First-principles data

r²SCAN gives a 2D sheet of ordered Al0.5Ga0.5Te0.25Se0.25S0.5 (remark: doubtful) an electron affinity of 3.95 eV.